{"compound": "Pca2₁ HfO2 with 12.5% Sc on cation sites, compensated by vacancies on 3.12% of O sites", "system": "(111) epitaxial film, biaxial strain of 0%, alloy modelled by one Hf28Sc4O62 SQS, spatially uniform switching where the spacer layers turn polar and the polar layers turn into spacers", "method": "r2SCAN+rVV10", "remark": "not checked against measurements; the band's highest image may be no saddle", "switching barrier [meV per formula unit]": 63.8}
{"compound": "cation–anion codoped Pca2₁ ZrO2 (La on 6.25% of cation sites, F on 3.12% of anion sites)", "system": "stress-free, one Zr30La2O62F2 SQS, homogeneous ferroelectric reversal along the tetragonal-mediated path", "method": "r2SCAN+rVV10", "remark": "not checked against measurements", "switching barrier [meV per formula unit]": 37.9, "energy of the reversed state relative to the start, with the dopants left in place [meV per formula unit]": 13.4, "spontaneous polarization (half the charge switched along c) [μC/cm²]": 47.6}